Relaxed structures from a DFT study of B on Al's site at the As core of the 90° Shockley partial in AlAs (F-43m)

They can include metastable forms and reference structures, such as a clean host or a free molecule. Learned potentials proposed many of the starting structures, and made any amorphous part.

The defect in the dipole's cell (Al287As288B), relaxed in r2SCAN:
576
Lattice="19.6482 -19.728 0.0167 22.0094 19.728 -0.0284 0 0 16.0645" pbc="T T T"
Al 22.72 -15.988 0.027
As 15.683 -13.553 0.011
As 22.605 -13.513 0.042
Al 18.01 -12.73 0.011
Al 24.907 -12.692 0.006
As 11.016 -10.258 0.032
As 17.982 -10.269 0.007
As 24.842 -10.244 0.034
Al 27.17 -9.46 0.009
Al 13.362 -9.422 0.017
As 20.344 -6.99 0.004
As 27.221 -7.005 0.004
Al 22.66 -6.164 0.003
Al 29.532 -6.223 0.024
Al 8.614 -6.118 0.018
As 29.601 -3.753 0.02
As 36.274 -3.798 -0.006
As 8.518 -3.662 0.017
As 15.859 -3.694 -0.002
As 22.795 -3.7 0
Al 3.813 -2.858 0.009
Al 18.229 -2.906 0.018
As 18.594 -0.455 0.004
Al 1.098 0.424 0.013
Al 7.925 0.406 0.036
As 35.475 2.836 0.01
As 21.202 2.866 -0.002
Al 16.691 3.749 -0.001
Al 23.529 3.711 -0.005
Al 37.8 3.714 -0.015
As 30.662 6.123 0.042
As 16.756 6.192 0.006
As 23.64 6.171 0.001
Al 19.051 6.998 0.001
Al 25.969 6.991 0.007
Al 33.001 6.982 0.009
As 12.147 9.417 -0.012
As 19.066 9.451 0.006
As 26.005 9.455 0.002
Al 14.451 10.209 0.027
Al 21.367 10.282 -0.003
Al 28.334 10.285 0.014
As 21.323 12.742 -0.008
As 28.301 12.75 -0.005
Al 16.717 13.479 -0.002
Al 23.631 13.57 -0.011
As 23.511 16.03 -0.024
Al 18.881 16.83 -0.022
Al 20.296 -9.445 0.082
As 3.432 -0.411 0.071
Al 30.641 3.64 0.102
As 14.427 12.658 0.074
Al 31.918 -3.022 0.232
Al 13.979 0.611 0.249
As 32.475 -0.612 0.745
Al 11.652 0.603 1.357
As 34.777 -0.613 1.754
As 12.262 -3.572 1.858
As 28.852 -0.475 1.944
Al 24.376 0.421 1.937
As 10.967 2.929 1.918
As 16.978 -16.835 2.013
Al 19.293 -16.009 2.018
As 19.175 -13.553 2.014
As 26.06 -13.523 1.989
Al 14.498 -12.745 2.026
As 14.538 -10.266 2.036
As 28.328 -10.28 1.996
Al 30.645 -9.53 2.008
Al 9.841 -9.392 2.037
As 30.64 -7.094 2.016
As 16.86 -6.977 2.021
As 23.787 -6.993 2.009
As 9.846 -6.9 2.024
Al 19.217 -6.24 2.049
Al 26.095 -6.188 2.009
Al 12.197 -6.055 1.954
As 19.35 -3.759 2.041
As 5.029 -3.665 2.026
As 26.194 -3.726 2.001
Al 35.148 -3.047 2.019
Al 21.673 -2.88 2.011
Al 28.5 -2.935 2.019
Al 14.708 -2.816 1.986
As 22.029 -0.426 1.991
Al 17.554 0.396 2.035
Al 39.319 0.438 1.97
As 4.221 2.878 1.999
As 17.773 2.859 2.007
As 24.7 2.873 1.994
Al 34.207 3.598 2.024
Al 20.074 3.699 2.009
Al 27.064 3.683 2.004
Al 6.487 3.758 1.963
Al 13.235 3.788 1.969
As 34.165 6.095 2.007
As 13.294 6.225 2.004
As 20.181 6.16 2.01
As 27.147 6.153 2.01
Al 8.71 7.007 1.957
Al 15.603 6.98 2.014
Al 22.489 6.998 2.009
As 15.609 9.425 2.032
As 22.524 9.461 2.008
As 29.525 9.454 2.023
Al 17.905 10.248 2.015
Al 24.841 10.292 2.008
As 17.865 12.704 2.016
As 24.811 12.757 2.001
Al 20.155 13.546 2.002
Al 27.132 13.598 2.005
As 20.035 16.007 1.987
Al 22.323 16.852 1.983
As 21.985 19.308 1.984
Al 21.457 -12.669 2.063
Al 16.899 -9.438 2.052
Al 23.689 -9.443 2.06
Al 32.931 -6.313 2.123
Al 7.356 -2.786 2.059
As 15.276 -0.422 2.062
Al 4.639 0.43 2.053
Al 29.493 6.968 2.052
As 21.321 -10.181 2.239
As 7.019 -0.338 2.177
As 31.772 2.787 2.157
As 32.89 -3.874 2.267
Al 31.081 0.416 2.479
As 11.796 -0.385 3.675
Al 11.204 -2.756 3.928
As 38.115 -0.421 3.918
Al 27.698 0.41 3.899
Al 35.744 0.433 3.888
Al 9.864 3.78 3.948
As 20.441 -16.849 4.023
Al 22.741 -16.019 4.027
As 22.627 -13.563 4.021
As 15.726 -13.516 4.022
Al 18.068 -12.672 4.021
Al 24.925 -12.742 4.014
As 11.01 -10.268 4.036
As 24.883 -10.291 4.015
As 18.253 -10.179 4.019
B 20.308 -9.456 4.018
Al 27.185 -9.497 4.008
Al 13.34 -9.396 4.014
As 20.335 -7.279 4.017
As 27.184 -7.057 4.015
As 13.343 -6.906 3.993
Al 29.499 -6.344 4.024
Al 22.614 -6.243 4.014
Al 15.703 -6.121 4.026
Al 8.687 -6.001 4.035
As 29.491 -3.922 4.009
As 22.766 -3.762 4.01
As 36.282 -3.774 4.048
As 15.808 -3.657 4.035
As 8.714 -3.485 4.039
Al 3.792 -2.868 4.024
Al 18.197 -2.873 4.022
Al 25.085 -2.906 4.005
As 3.44 -0.415 4.016
As 25.398 -0.442 3.977
Al 1.121 0.425 3.997
Al 14.095 0.389 4.036
Al 20.926 0.412 4.027
As 28.216 2.836 4.033
As 14.326 2.862 3.964
As 21.215 2.868 4.012
As 35.473 2.882 4.009
As 7.561 3.015 3.997
Al 16.625 3.678 4.006
Al 23.542 3.708 4.004
Al 37.819 3.738 3.986
As 16.723 6.139 4.02
As 9.855 6.226 3.959
As 23.653 6.174 4.012
Al 12.153 7.009 4.007
Al 19.025 6.967 4.016
Al 25.982 7.004 4.015
Al 33 6.97 4.019
As 12.143 9.447 4.017
As 19.053 9.426 4.019
As 26.028 9.477 4.013
Al 14.459 10.2 4.047
Al 21.354 10.267 4.016
Al 28.36 10.326 4.022
As 21.314 12.728 4.01
As 28.363 12.813 4.008
Al 16.719 13.495 4.033
Al 23.621 13.56 4.006
As 23.496 16.019 3.993
Al 18.878 16.851 3.985
As 18.589 -0.428 4.08
As 30.656 6.115 4.083
As 14.445 12.638 4.091
Al 30.625 3.631 4.151
Al 31.701 -3.046 4.269
Al 8.043 0.615 4.271
As 31.188 -0.625 4.804
Al 10.365 0.603 5.382
As 21.314 -10.187 5.799
As 28.877 -0.621 5.781
As 34.807 -0.476 5.923
Al 39.3 0.427 5.935
As 10.978 2.936 5.936
As 16.959 -16.844 6.024
Al 19.281 -16.019 6.029
As 19.166 -13.561 6.032
As 26.058 -13.523 6.037
Al 14.532 -12.707 6.025
Al 21.451 -12.676 5.98
As 28.329 -10.279 6.019
As 14.555 -10.24 5.997
Al 23.682 -9.453 5.972
Al 30.641 -9.51 6.045
Al 9.842 -9.396 6.041
Al 16.912 -9.431 5.991
As 16.873 -6.976 6.02
As 23.772 -7.006 6.025
As 9.845 -6.904 6.038
Al 19.226 -6.24 5.99
Al 26.08 -6.218 6.022
Al 12.194 -6.056 6.021
As 19.359 -3.764 5.996
As 26.155 -3.766 6.022
As 5.006 -3.697 6.024
As 12.252 -3.569 6.022
Al 28.463 -3.042 6.004
Al 21.68 -2.886 6.013
Al 35.124 -2.944 6.036
Al 7.32 -2.803 6.03
As 22.046 -0.435 6.023
Al 24.359 0.433 6.002
As 4.212 2.884 6.025
As 17.749 2.855 6.019
As 24.685 2.883 6.019
Al 13.267 3.722 5.981
Al 20.063 3.688 6.015
Al 27.036 3.706 6.018
Al 34.284 3.708 6.05
Al 6.487 3.757 6.03
As 13.289 6.176 6.002
As 20.174 6.152 6.023
As 27.138 6.17 6.029
As 34.213 6.173 6.023
Al 8.713 7.002 5.979
Al 15.593 6.964 6.031
Al 22.486 6.987 6.019
As 22.52 9.451 6.021
As 29.52 9.47 6.036
Al 17.905 10.233 6.029
Al 24.838 10.279 6.02
As 17.875 12.685 6.029
As 24.801 12.741 6.012
Al 20.157 13.551 6.016
Al 27.121 13.576 6.011
As 20.036 16.016 5.997
Al 22.325 16.859 5.999
As 22.001 19.319 5.973
As 30.638 -7.069 6.053
Al 32.94 -6.304 6.111
Al 14.668 -2.795 6.061
As 6.744 -0.405 6.102
Al 4.471 0.42 6.064
Al 17.385 0.405 6.07
Al 29.481 6.991 6.065
As 15.606 9.413 6.053
As 32.908 -3.862 6.197
As 14.996 -0.35 6.184
As 31.951 2.841 6.172
Al 32.595 0.459 6.488
As 10.218 -0.402 7.682
Al 10.839 -2.781 7.937
Al 27.945 0.422 7.915
Al 35.96 0.401 7.887
As 20.43 -16.846 8.04
Al 22.72 -15.988 8.029
As 15.683 -13.553 8.041
As 22.605 -13.513 8.003
Al 18.01 -12.73 8.041
Al 24.907 -12.692 8.022
As 11.016 -10.257 8.047
As 17.982 -10.268 8.039
As 24.842 -10.244 7.997
Al 27.17 -9.46 8.009
Al 13.362 -9.422 8.015
Al 20.296 -9.445 7.96
As 13.374 -6.951 8.006
As 20.343 -6.99 8.038
As 27.221 -7.005 8.032
Al 22.66 -6.163 8.034
Al 8.614 -6.118 8.05
Al 15.724 -6.148 8.031
As 29.601 -3.753 8.05
As 36.274 -3.798 8.024
As 15.859 -3.694 8.023
As 22.795 -3.7 8.031
Al 3.813 -2.858 8.043
Al 18.229 -2.906 8.013
Al 25.116 -2.866 8.025
As 18.594 -0.455 8.015
As 25.565 -0.419 7.953
As 38.262 -0.432 7.973
Al 1.098 0.424 8.045
Al 20.906 0.411 8.009
As 35.475 2.836 8.042
As 7.623 2.881 8.011
As 21.202 2.866 8.025
As 28.249 2.863 8.005
As 14.405 3.011 8.016
Al 16.691 3.748 8.031
Al 23.529 3.711 8.024
Al 37.801 3.714 8.018
Al 9.881 3.764 7.951
As 9.849 6.209 7.984
As 16.756 6.192 8.04
As 23.64 6.171 8.031
Al 12.157 6.976 8.012
Al 19.051 6.998 8.034
Al 25.969 6.991 8.038
Al 33.001 6.982 8.034
As 12.147 9.417 8.024
As 19.066 9.451 8.04
As 26.005 9.455 8.034
Al 21.367 10.282 8.03
Al 28.333 10.285 8.045
As 21.323 12.742 8.025
As 28.301 12.75 8.027
Al 16.717 13.479 8.03
Al 23.631 13.57 8.022
As 23.511 16.03 8.009
Al 18.881 16.83 8.009
Al 29.532 -6.223 8.054
As 8.518 -3.662 8.05
As 3.432 -0.411 8.103
Al 7.926 0.406 8.07
Al 30.641 3.641 8.131
As 30.661 6.124 8.07
Al 14.451 10.209 8.062
As 14.427 12.658 8.107
Al 31.917 -3.023 8.262
Al 13.979 0.612 8.282
As 32.475 -0.612 8.775
Al 11.652 0.604 9.392
As 34.777 -0.618 9.782
As 12.265 -3.574 9.889
As 16.975 -16.841 10.045
Al 19.288 -16.01 10.05
As 19.172 -13.554 10.047
As 26.05 -13.517 10.016
Al 21.481 -12.724 10.037
As 14.484 -10.275 10.045
As 21.437 -10.267 10.003
As 28.308 -10.276 10.018
Al 23.745 -9.45 10.034
Al 30.631 -9.531 10.038
Al 16.821 -9.445 10.048
As 30.636 -7.095 10.047
As 23.788 -6.992 10.04
Al 19.197 -6.166 10.047
Al 26.095 -6.187 10.038
Al 12.198 -6.057 9.983
As 19.338 -3.705 10.049
As 26.197 -3.723 10.033
Al 35.147 -3.052 10.05
Al 21.675 -2.864 10.036
Al 28.503 -2.935 10.049
Al 14.711 -2.817 10.015
As 28.853 -0.474 9.975
As 22.029 -0.413 10.018
Al 24.378 0.428 9.966
Al 39.317 0.434 10.001
As 4.212 2.893 10.021
As 10.966 2.93 9.953
As 17.775 2.854 10.036
As 24.701 2.878 10.024
Al 20.075 3.697 10.039
Al 27.066 3.685 10.035
Al 6.481 3.763 9.992
Al 13.234 3.788 10.004
As 34.153 6.088 10.035
As 13.292 6.225 10.039
As 20.182 6.158 10.041
As 27.148 6.155 10.041
Al 8.702 7.011 9.986
Al 15.602 6.978 10.049
Al 22.49 6.998 10.041
As 22.525 9.461 10.04
Al 17.903 10.247 10.049
Al 24.843 10.292 10.041
As 17.865 12.703 10.049
As 24.811 12.757 10.033
Al 20.155 13.546 10.035
Al 27.133 13.599 10.038
As 20.035 16.006 10.019
Al 22.323 16.853 10.015
As 21.985 19.308 10.016
Al 14.484 -12.756 10.051
Al 9.845 -9.393 10.062
As 16.86 -6.978 10.053
As 9.847 -6.9 10.054
As 5.03 -3.664 10.059
Al 7.356 -2.783 10.092
As 15.278 -0.424 10.093
Al 4.636 0.441 10.082
Al 17.558 0.389 10.057
Al 34.2 3.592 10.053
Al 29.494 6.969 10.082
As 15.607 9.424 10.067
As 29.528 9.455 10.051
Al 32.928 -6.315 10.155
As 7.015 -0.334 10.21
As 31.768 2.785 10.187
As 32.888 -3.876 10.298
Al 31.082 0.414 10.51
As 11.798 -0.386 11.71
Al 27.706 0.418 11.931
Al 35.735 0.418 11.919
Al 24.919 -12.738 12.046
As 24.866 -10.287 12.048
Al 27.172 -9.498 12.041
Al 13.324 -9.396 12.047
As 27.181 -7.057 12.047
As 20.348 -6.999 12.049
As 13.342 -6.907 12.026
Al 22.661 -6.164 12.047
As 29.491 -3.922 12.041
As 22.791 -3.704 12.042
Al 25.107 -2.879 12.038
Al 11.207 -2.758 11.96
As 3.441 -0.406 12.049
As 25.406 -0.422 12.009
As 38.111 -0.424 11.951
Al 1.119 0.428 12.03
As 14.327 2.86 11.997
As 21.216 2.872 12.044
As 35.451 2.861 12.041
As 7.553 3.021 12.029
Al 16.629 3.671 12.039
Al 23.543 3.711 12.036
Al 37.794 3.703 12.019
Al 9.858 3.784 11.98
As 9.845 6.231 11.991
As 23.655 6.176 12.044
Al 12.146 7.01 12.04
Al 19.026 6.965 12.048
Al 25.984 7.005 12.047
As 12.129 9.449 12.049
As 26.032 9.478 12.045
Al 21.355 10.267 12.048
As 21.315 12.729 12.042
As 28.365 12.813 12.04
Al 23.621 13.562 12.038
As 23.497 16.022 12.025
Al 18.877 16.849 12.018
As 20.438 -16.846 12.055
Al 22.738 -16.01 12.059
As 15.678 -13.564 12.055
As 22.618 -13.553 12.053
Al 18.006 -12.739 12.054
As 11 -10.27 12.068
As 17.984 -10.278 12.052
Al 20.305 -9.458 12.05
Al 29.496 -6.344 12.056
Al 15.702 -6.121 12.058
Al 8.689 -6.001 12.067
As 36.28 -3.777 12.081
As 15.808 -3.656 12.068
As 8.716 -3.483 12.071
Al 3.793 -2.862 12.057
Al 18.192 -2.859 12.055
As 18.588 -0.418 12.112
Al 14.098 0.387 12.069
Al 20.927 0.417 12.059
As 28.218 2.842 12.065
As 16.725 6.134 12.053
As 30.653 6.115 12.115
Al 32.996 6.967 12.051
As 19.054 9.424 12.051
Al 14.449 10.199 12.08
Al 28.366 10.326 12.054
As 14.442 12.637 12.123
Al 16.716 13.492 12.065
Al 30.625 3.632 12.183
Al 31.701 -3.048 12.301
Al 8.04 0.62 12.302
As 31.19 -0.627 12.835
Al 10.364 0.605 13.412
As 28.879 -0.62 13.812
Al 28.466 -3.041 14.038
As 34.805 -0.482 13.96
Al 24.36 0.44 14.037
Al 39.298 0.423 13.968
As 10.977 2.938 13.966
Al 13.267 3.722 14.012
As 13.287 6.176 14.032
Al 8.704 7.006 14.015
As 24.802 12.742 14.044
Al 20.156 13.551 14.047
Al 27.122 13.577 14.042
As 20.035 16.016 14.029
Al 22.325 16.86 14.031
As 22.001 19.32 14.006
As 16.955 -16.851 14.057
Al 19.276 -16.021 14.062
As 19.164 -13.562 14.065
As 26.048 -13.516 14.075
Al 14.518 -12.718 14.064
Al 21.475 -12.732 14.071
As 21.429 -10.275 14.1
As 28.309 -10.276 14.061
As 14.5 -10.249 14.053
Al 23.737 -9.46 14.062
Al 30.627 -9.511 14.08
Al 9.846 -9.396 14.081
Al 16.834 -9.437 14.059
As 30.634 -7.07 14.086
As 16.872 -6.977 14.052
As 23.772 -7.006 14.057
As 9.846 -6.904 14.072
Al 32.937 -6.307 14.143
Al 19.207 -6.167 14.055
Al 26.081 -6.216 14.057
Al 12.195 -6.058 14.056
As 26.158 -3.764 14.054
As 5.006 -3.695 14.055
As 19.347 -3.711 14.053
As 12.255 -3.571 14.056
Al 21.682 -2.869 14.053
Al 35.122 -2.948 14.07
Al 7.32 -2.8 14.061
Al 14.671 -2.796 14.097
As 6.741 -0.401 14.133
As 22.045 -0.421 14.06
Al 4.468 0.432 14.098
Al 17.389 0.4 14.112
As 4.202 2.899 14.067
As 17.752 2.85 14.055
As 24.686 2.888 14.053
Al 20.065 3.686 14.05
Al 27.037 3.708 14.052
Al 34.276 3.702 14.084
Al 6.481 3.762 14.065
As 20.176 6.151 14.056
As 27.14 6.172 14.062
As 34.201 6.166 14.059
Al 15.592 6.962 14.061
Al 22.487 6.987 14.051
Al 29.483 6.991 14.1
As 15.604 9.411 14.082
As 22.521 9.451 14.053
As 29.524 9.47 14.072
Al 17.904 10.232 14.059
Al 24.84 10.279 14.052
As 17.874 12.685 14.061
As 32.905 -3.864 14.23
As 14.999 -0.352 14.218
As 31.946 2.836 14.207
Al 32.594 0.456 14.522
As 10.217 -0.402 15.711
Al 27.945 0.422 15.948
Al 35.96 0.4 15.921
As 13.375 -6.95 16.044
Al 10.839 -2.78 15.968
As 25.564 -0.419 15.986
As 38.262 -0.432 16.008
As 7.623 2.881 16.042
As 28.249 2.863 16.039
As 14.406 3.011 16.046
Al 9.88 3.764 15.982
As 9.849 6.209 16.013
Al 12.157 6.976 16.042
As 20.43 -16.846 16.073
Al 15.724 -6.148 16.064
Al 25.116 -2.866 16.056
Al 20.906 0.411 16.051
